Compound, Symmetry, Case, Functional, Remark, Result
Cu2HfS3, P2_1/m, -, r2SCAN meta-GGA, -, a-axis lattice constant 6.151 Å; b-axis length 3.673 Å; cell length c 10.10 Å; crystallographic density D_x 5.861 g/cm3; ⟨d_NN⟩ 2.300 Å; angle between the a and c axes of the conventional cell 94.25 °
YScCSe, R3m, -, PET-OMat-S (machine-learned potential), -, polycrystalline shear modulus in the Voigt-Reuss-Hill approximation 67.11 GPa; Hill Young's modulus E_H 164.6 GPa; C11 193.1 GPa; C12 48.07 GPa; C13 49.64 GPa; C33 221.5 GPa
ZrZnInAl, Pmmm, "magnesium on the indium site (Mg_In), 1 in 8", r2SCAN meta-GGA, doubtful, substitutional energy 0.0 eV
KMnCl3, P2_1/m, "(001) surface plane, 8.0 Å film", HSE06 hybrid DFT, not the ground state, calculated energy band gap 4.9 eV
BiRhBr6, C2, "two-dimensional structure, 3 layers", rVV10, -, electron affinity (EA) 5.2 eV
InAlGa2P3As, Pm, -, HSE12, -, calculated energy band gap 2.1 eV
MgMnSi, P4/nmm, "(100) surface plane, 3.8 Å film", BEEF-vdW, -, calculated energy band gap 0.0 eV
YNi2Zn4, P4_2/mnm, -, MACE-MPA-0 (machine-learned potential), -, C44 40.34 GPa; Poisson's ratio (Voigt–Reuss–Hill average) 0.349; longitudinal wave speed c_L in a polycrystal 4.290 km/s; isotropic aggregate V_S 2.066 km/s; Debye temperature from elastic constants 276.8 K
Cd3Hg9S10Se2, Pm, -, Stillinger-Weber (force field), -, isotropic aggregate V_S 1.945 km/s; Debye temperature from elastic constants 220.1 K
Pt2Ni5Ga2, C2/m, "(110) surface plane, 6.8 Å film", r2SCAN meta-GGA, -, D(E) averaged from about 0.2 eV below to about 0.2 eV above E_F 1.338 states/eV per atom
Cu4ZnAl3, Pmma, "Sn substituting for Al (site 1 of 3), 1 in 12", r2SCAN meta-GGA, -, D(E) averaged from about 0.4 eV below to about 0.4 eV above E_F 0.205 states/eV per atom
Sc3TeSe, P2_1/m, -, SevenNet-0 (machine-learned potential), -, lowest zone-centre optic mode frequency (negative when imaginary) 42.21 cm-1